First-principles data

## monoclinic Zn3HgCdTe5 (Cm)
PET-OMAD-S (machine-learned potential) results
E_form: -0.3 eV atom⁻¹

## (100)-oriented tetragonal Ir2SrAs2 surface (I4/mmm), 8.1-Å-thick slab
vdW-DF-cx results
remark: doubtful: it includes the strain energy of another functional's geometry
surface energy per unit area: 1.2 J/m^2

## (11-20)-oriented rhombohedral Cu2PdSc4Mg surface (R-3m), 9.3-Å-thick slab
HSE06 results
WF: 3.7 eV

## orthorhombic In12NiCo3 (Amm2)
PET-OMat-S (machine-learned potential) results
polycrystalline shear modulus in the Voigt-Reuss-Hill approximation: 30.05 GPa
Young's modulus (Voigt–Reuss–Hill average): 78.23 GPa
max. Γ phonon freq. (computed cell): 222.9 1/cm
excess enthalpy over a mechanical mixture of P42/mnm CoIn3 and P42/mnm NiIn3: 0.782 meV atom⁻¹
isotropic Poisson ratio (VRH): 0.302
longitudinal sound speed in the polycrystalline material: 3.669 km s⁻¹